| compound | symmetry | functional | result |
|---|---|---|---|
| PtSi4P4 | #1 | DFT (r2SCAN) | stiffness coefficient c11 170 GPa; stiffness coefficient c12 64.5 GPa; stiffness coefficient c13 81.4 GPa; stiffness coefficient c22 231 GPa; stiffness coefficient c23 53.4 GPa; stiffness coefficient c33 179 GPa |
| CuNb3O8 | #14 | DFT (r2SCAN) | stiffness coefficient c44 57.5 GPa; stiffness coefficient c55 52.1 GPa; stiffness coefficient c66 66.8 GPa; stiffness coefficient c15 -8.8 GPa; stiffness coefficient c25 -8.9 GPa; stiffness coefficient c35 -5.4 GPa |